crystal  symmetry  case  functional  remark  result
reaction SiN(CH3)2* + H* → HN(CH3)2* + Si* on Si-terminated hexagonal MoSi2(10-11)  -  -  rev-vdW-DF2  the saddle is only one stage's, and another may be higher; DFT didn't follow the whole path  stretched N-Si bond length in the TS geometry (bond breaking) 3.04 Å; N-H separation at the saddle point for the nascent bond 1.02 Å; magnitude of the TS imaginary frequency with the slab atoms held fixed 58 1/cm; total net Bader charge of the adsorbed species in the TS geometry 0.11 e; zero-point energy contribution to the forward activation barrier 0.11 eV
an isolated pair of neutral Li and Na atoms  -  lowest electronic state found, head-on collision, by centre-of-mass energy  scalar-relativistic PBE0  not checked against measurements  classical turning point at 1 eV 1.761 Å; classical turning point at 3 eV 1.414 Å; classical turning point at 10 eV 1.045 Å; classical turning point at 30 eV 0.794 Å; classical turning point at 100 eV 0.552 Å; classical turning point at 300 eV 0.3318 Å
V_O near the a-Al<sub>2</sub>O<sub>3</sub>/a-InGa<sub>3</sub>Zn<sub>2</sub>O<sub>8</sub> interface  -  distance to interface 1 = 4.9 Å, in a-InGa<sub>3</sub>Zn<sub>2</sub>O<sub>8</sub>, nearest neighbors 1 × Ga, 1 × In, 1 × Zn  DFT-HSE06  one site in one model; a metastable level; the glass itself may hold the carrier; a lower structure may be missing; this method missed its lab check  E<sub>t</sub> − E<sub>v</sub> (+2/+1), a-InGa<sub>3</sub>Zn<sub>2</sub>O<sub>8</sub> 2.71 eV; conduction band minimum of amorphous InGa<sub>3</sub>Zn<sub>2</sub>O<sub>8</sub> minus the (+2/+1) charge transition level 0.15 eV; E<sub>t</sub> − E<sub>v</sub> (+2/+1), a-Al<sub>2</sub>O<sub>3</sub> 2.48 eV; conduction band minimum of amorphous Al<sub>2</sub>O<sub>3</sub> minus the (+2/+1) charge transition level 2.96 eV
amorphous Si<sub>3</sub>N<sub>4</sub> surface with 4.3 NH<sub>2</sub> and 4.3 NH groups per nm²  -  Al atom (bonded to 2 C and Cl, and to N of the surface) of intact adsorbed AlMe2Cl, at a coverage of 0.86/nm²  r2SCAN ΔSCF on r2SCAN+rVV10 geometries  not checked against measurements; one small patch, and a learned potential made the glass; the surface is metastable, as it has a lower form  Al 2p3/2 binding energy shift relative to Al bonded to 2 C and Cl in gas-phase AlMe2Cl -3.44 eV; initial-state part of the Al 2p3/2 shift (relative to Al bonded to 2 C and Cl in gaseous AlMe2Cl) -2.13 eV; final-state (screening) part of the Al 2p3/2 shift (relative to Al bonded to 2 C and Cl in gaseous AlMe2Cl) -1.31 eV
OH⁻ attack on a Ge(OH)<sub>2</sub>F-SiH<sub>3</sub> cluster representing SiGe with Ge–Si bond rupture in aqueous medium  -  3 extra explicit H2O, [etchant] = 1 M, associative pathway  ωB97M-V/C-PCM//B3LYP-D4  this method missed its lab check  free energy of the pre-reaction complex with respect to the isolated reactants at 25 °C -9.4 kJ mol⁻¹; free energy of TS1 (Ge–O formation with H transfer) relative to the isolated reactants at 25 °C 3.2 kJ mol⁻¹; Gibbs free energy of the intermediate (adduct) relative to the separated reactants at 25 °C -33.8 kJ mol⁻¹; Gibbs energy of the Ge–Si cleavage/H-transfer transition state TS2 at 25 °C relative to the reactants at infinite separation 76.2 kJ mol⁻¹; Gibbs free energy of the product complex relative to the separated reactants at 25 °C -68.3 kJ mol⁻¹
interstitial O at the 180° domain wall on (010) in polar orthorhombic (Pca21) Hf0.5Zr0.5O2  -  cations ordered in alternating (001) layers, Pbca-type wall reversing the tetragonal pattern but keeping polar-layer registry, q = -2 defect on the (0.5, 0, 1) site of the paraelectric parent cell, one per 53 Å² of wall  PBEsol on r2SCAN+rVV10 geometries  not checked against measurements; the defect partly reverses its neighbours; the defect changes its form as the wall passes; a layer can be half reversed, so the wall's places are only nominal; the extra O can hold its layer partly reversed; uncorrected for its images' field, which can attract the wall  E<sub>b</sub> to the domain wall (positive if attractive) 0.021 eV
gas-phase dissociative electron attachment e⁻ + TiCp(OH) → TiCp⁻ + OH  -  -  CCSD(T)//ωB97X-D3(BJ)  not checked against measurements; a ground state's spin is unsure  thermodynamic energy threshold E<sub>thr</sub> at 0 K 5.03 eV
reaction Mo(PhMe)2(g) + 3 (CH3)3CNH2(g) → Mo(s) + 3 CH3C(CH2)CH3(g) + 3 CH3CN(g) + 4 C2H4(g)  -  -  r2SCAN+rVV10//rev-vdW-DF2  this method missed its lab check, putting depositions too far uphill  reaction energy (electronic) 7.19 eV; ΔG<sub>rxn</sub> (200 °C, each gas at 1 bar) 1.34 eV; ΔG<sub>rxn</sub> (300 °C, each gas at 1 bar) 0.25 eV; ΔG<sub>rxn</sub> (400 °C, each gas at 1 bar) -0.82 eV
interstitial O in amorphous InGaZnO4 of low density (5.24 g/cm³)  -  at a site where it rests at charge 0 as a peroxide ion, with O bonded to Ga at 1.94 Å, Ga at 1.97 Å, and O bonded to Zn at 1.97 Å, In at 2.34 Å, Fermi level at the conduction band minimum, against ½O2  DFT-HSE06  a learned potential made the glass; not checked against measurements, and a related check on crystals missed; a single hole may be bound too weakly; one site in one model; includes a lasting rearrangement of the glass  formation energy at charge -1 0.19 eV
gaseous CuCl(PMe3)⁻  -  doublet, anion of: chloro(trimethylphosphine)copper  ωB97X-D3(BJ)  the ion is at best metastable  stockholder (Hirshfeld) charge on Cu -0.35 e; stockholder (Hirshfeld) charge on Cl -0.56 e; Hirshfeld charge on the trimethylphosphine ligand -0.09 e; Hirshfeld spin population ρ<sub>spin</sub>(Cu) 0.80; Hirshfeld spin population ρ<sub>spin</sub>(Cl) 0.03; sum of Hirshfeld atomic spin populations over the PMe3 ligand 0.17
gas-phase reaction Te(NHMe)2 → Te(NHMe) + NHMe  -  -  CCSD(T)//PBE0-D3(BJ)  not checked against measurements  bond-breaking enthalpy at 298 K 207.3 kJ mol⁻¹
initially bare Ru(0001), then modified (added Cl: 7.9 per nm²)  -  recoil ejection of Cl from the surface, kick along the outward normal to the Cl atom, which has 3 Cl-Ru bonds to the surface and is outermost, 0.76 nm² cell at 0 K  r2SCAN molecular dynamics  this method missed its lab check on differences between elements' cohesive energies; from the kinematics of one elastic head-on hit from behind, so not a sputtering threshold  E<sub>min</sub> for He ions to deliver the threshold recoil 9.15 eV; E<sub>min</sub> for Ne ions to deliver the threshold recoil 3.61 eV; E<sub>min</sub> for Ar ions to deliver the threshold recoil 3.35 eV; E<sub>min</sub> for Kr ions to deliver the threshold recoil 3.99 eV; E<sub>min</sub> for Xe ions to deliver the threshold recoil 4.98 eV; threshold electron energy for knock-on ejection 51.3 keV
*Si<sub>2</sub>H<sub>6</sub> → *SiH<sub>3</sub>SiH<sub>2</sub> + *H on C54-TiSi<sub>2</sub>(111) (Si-terminated)  -  -  harmonic transition-state theory on optB88-vdW//rev-vdW-DF2  the same calculation in rev-vdW-DF2 missed its lab check on barriers  log10 k<sub>fwd</sub> (s⁻¹) at 200 °C 11.9; log10 k<sub>fwd</sub> (s⁻¹) at 300 °C 12.0; log10 k<sub>fwd</sub> (s⁻¹) at 400 °C 12.1; 300 °C reverse rate constant per site at unit coverages, log10(k/s⁻¹) 9.4; log10 of the reactive sticking coefficient at 300 °C -0.1
scandium-doped ZrO<sub>2</sub> in the polar Pca2_1 phase, Sc on 6.25% of cation sites with compensating V_O on 1.56% of O sites  -  epitaxial constraint: polar phase (111), biaxial strain 0%, orientation of lowest energy for this phase, 1 SQS, Zr<sub>30</sub>Sc<sub>2</sub>O<sub>63</sub>  DFT-r2SCAN  not checked against measurements  energy relative to the polar orthorhombic Pca2_1 film -0.3 meV per formula unit
isolated neutral W–Pb atom pair  -  lowest state found, E(AB) − E(A) − E(B)  scalar-relativistic CCSD(T)  not checked against measurements  interaction energy at a separation of 0.9 Å 559.8 eV; interaction energy at a separation of 1 Å 349.3 eV; interaction energy at a separation of 1.1 Å 224.3 eV
isolated neutral Li–Cs atom pair  -  energetically lowest electronic state obtained  scalar-relativistic r2SCAN  -  energy difference ΔE between the second-lowest and lowest electronic configurations found at a separation of 1.6 Å 0.12 eV; energy difference ΔE between the second-lowest and lowest electronic configurations found at a separation of 1.8 Å 0.13 eV; energy difference ΔE between the second-lowest and lowest electronic configurations found at a separation of 2 Å 0.08 eV; energy difference ΔE between the second-lowest and lowest electronic configurations found at a separation of 2.2 Å 0.01 eV; energy difference ΔE between the second-lowest and lowest electronic configurations found at a separation of 2.4 Å 0.15 eV; energy difference ΔE between the second-lowest and lowest electronic configurations found at a separation of 2.6 Å 0.31 eV
amorphous 1:3:6 indium-gallium-zinc oxide  -  Ga atom (neighbours O at 1.86, 1.93 and 1.94 Å; nearest metal Zn at 2.84 Å; 1.7 Å from the defect) with the most spin in its sphere at an O vacancy (charge +1; the missing O was bonded to 1 Ga and 3 Zn; nearest metals Ga at 1.7 Å, Zn at 2.1 Å, Zn at 2.4 Å, Zn at 2.7 Å and Zn at 3.3 Å)  HSE06 on r2SCAN geometries  a learned potential made the glass; this form is never the stable one in HSE06  s-like net spin within the atom's PAW radius 0.148 electrons; p spin population ρ<sub>p</sub> inside the atom's PAW sphere 0.091 electrons; net spin of d character in the atom's projector augmented-wave sphere 0.008 electrons
wurtzite AlN  P6<sub>3</sub>mc  carbon interstitial (C<sub>i</sub>), direction-averaged, q = -2, n<sub>def</sub> = 1e20 cm⁻³, carrier-phonon scattering not included  PBEsol (partly with r2SCAN force constants) + T-matrix and Boltzmann transport  the same calculation in r2SCAN missed its lab check on dopants that give free carriers; the defect's scattering is probably a little low; from a small supercell, whose images affect the defect strongly  LTC at room temperature with the defect modelled as massless and altering only the interatomic force constants 130 W/mK
Al(N(CH<sub>3</sub>)<sub>2</sub>)F* → Al(N(CH<sub>3</sub>)<sub>2</sub>)* + F* on Al-terminated Al<sub>3</sub>Ti(110)  -  -  r2SCAN+rVV10//rev-vdW-DF2  this method puts whole depositions too far uphill  reaction energy with each species adsorbed separately 1.00 eV
amorphous In-Ga-Zn oxide (In:Ga:Zn = 2:1:1)  -  O atom (of a hydroxyl; neighbours In at 2.18 Å (which has 5 O), In at 2.28 Å (6 O), In at 2.38 Å (5 O); H at 0.977 Å; 0.98 Å from the defect) at interstitial H (charge +1; as a hydroxyl; nearest metals In at 2.6 Å, Ga at 2.6 Å, In at 2.7 Å, Ga at 2.8 Å and In at 2.8 Å)  LAK ΔSCF on r2SCAN geometries  a learned potential made the glass; without the cell's charged background, about 0.2 eV higher per unit of positive charge  O 1s core-level binding energy shift relative to the O average in the defect-free film 1.92 eV
bare TiN(100)  -  tricarbonyl(1,3-cyclohexadiene)ruthenium adsorbed on a full inhibitor layer of pyridine (bound by pyridine → C5H4N* + ½ H2; 4.5 per nm²), less one molecule per cell,, 1.78 nm² cell, gas at 10 Pa  transition-state theory on r2SCAN+rVV10  not checked against measurements; with estimated vibrations  log10 of the equilibrium fractional coverage by the intact molecule at 250 °C, ignoring reactions -9.5
cubic Y<sub>2</sub>O<sub>3</sub>  -  niobium substituting for yttrium (Nb<sub>Y</sub>), at the 8a Wyckoff position with 6 O nearest neighbours, average distance 2.28 Å  r2SCAN with HSE06 band edges  less sure for a partly filled d or f shell; the host's gap may be too narrow  ε(+/2+) − E<sub>v</sub> 3.69 eV; E<sub>c</sub> − ε(+/2+) 1.96 eV; ε(0/+) − E<sub>v</sub> 4.53 eV; E<sub>c</sub> − ε(0/+) 1.13 eV; ε(-/0) − E<sub>v</sub> 5.01 eV; E<sub>c</sub> − ε(-/0) 0.64 eV
the gas-phase oxidative addition Ir(acac)(CO) + CH3OH → IrH(CH3O)(acac)(CO)  -  acac: acetylacetonate  r2SCAN-D4//ωB97X-D3(BJ)  the same calculation in ωB97M-V missed its lab check on transition metals' reaction enthalpies  H(products) − H(reactants) at 298 K -141.6 kJ mol⁻¹
gaseous WO2(NEtMe)2  -  name: bis(ethylmethylamido)dioxotungsten  ωB97M-V//ωB97X-D3(BJ)  -  N 2p contribution to the orbital from which the electron is removed in vertical ionisation 74 %; H 1s contribution to the orbital from which the electron is removed in vertical ionisation 12 %; C 2p contribution to the orbital from which the electron is removed in vertical ionisation 7 %; O 2p contribution to the orbital from which the electron is removed in vertical ionisation 5 %; RMS radius of the vertically ionized orbital 2.3 Å